Computed values

We ran HSE06 hybrid DFT on As_Te in a sheet of MoTe2 (molybdenum(IV) telluride) (12.5% As) and found that its calculated energy gap between occupied and unoccupied states is 0.449 eV and its max. atomic spin moment ms is 0.259 Bohr magnetons.
We ran DFT-LDA on a (001) film of MnSe (about 8 Å thick, with Zn for the outermost Mn) and found that its mean density of states in a window of roughly ±0.2 eV centred on EF is 0.384 states/eV per atom, its spin polarisation in the vicinity of the Fermi level is 27.24 % and its max. atomic spin moment ms is 3.713 Bohr magnetons.
When HgGeSb2 in R3m, no. 160 is calculated with MACE-MPA-0 (machine-learned potential), the formation energy is 0.15 eV atom⁻¹.
When B_Si (4-fold site) in ordered Ge1.5Si1.5N4 in Imm2, no. 44 (1 in 6) is calculated with PBE+D3(BJ) (remark: doubtful), the total magnetic moment per cell is 0.007 Bohr magnetons and the max. atomic spin moment ms is 0.001 Bohr magnetons.
When InAl2SbAs2 (100) in Imm2, no. 44 (10.5 Å film) is calculated with DFT-LDA, the VBM depth below vacuum is 5.01 eV.
When the (001) surface plane of CsI3 (caesium triiodide) in Pnma, no. 62 (10.1 Å film) is calculated with DFT (PBEsol), the average nearest-neighbour interatomic distance is 3.121 angstrom, the slab thickness between the outermost nuclei is 9.881 angstrom and the minimum nearest-neighbour distance is 2.829 angstrom.
When Ta2GeTe (010) in Imm2, no. 44 (7.2 Å film) is calculated with DFT (PBEsol), the surface energy γ is 1.96 J/m2.
We ran DFT (PBEsol) on Mg substituting for Sn in rock-salt SnSb in Fm-3m (1 in 16) and found that its substitution energy is -0.19 eV.
When LaCu2Sn2 (100) in P4/nmm, no. 129 (4.5 Å film) is calculated with PBE+D3(BJ), the E_vac − EF is 4.00 eV.
We ran SevenNet-l3i5 (machine-learned potential) on V_Sn[0] in ordered Sn0.5Ge0.5 in Pmma, no. 51 (32-atom cell, Ge-rich) and found that its E_form is 1.05 eV.
We ran DFT (PBE) on CuInSe2 in P-4m2 and found that its calculated energy gap between occupied and unoccupied states is 0.000 eV.
We ran DFT-LDA on Ge5Si in Cm, no. 8 and found that its calculated energy gap between occupied and unoccupied states is 0.000 eV.
When CdBi2O6 in Pmn21, no. 31 is calculated with MACE-MPA-0+D3(BJ) (machine-learned potential), the formation energy is -1.02 eV atom⁻¹.
When the (111) surface plane of Cs2TeCl6 (cesium hexachlorotellurate) in Fm-3m, no. 225 (5.8 Å film) is calculated with DFT-LDA, the electron affinity χ is 3.72 eV.
We ran PBE0@PBE on the (001) surface plane of Ta3N5 (tritantalum pentanitride) in Cmcm, no. 63 (20.7 Å film) and found that its electron affinity χ is 2.78 eV.
We ran DFT (PBEsol) on Cd9TeSe8 in R3m, no. 160 (far pair) and found that its calculated largest Eg near the Fermi energy is 0.445 eV and its calculated energy gap between occupied and unoccupied states is 0.445 eV.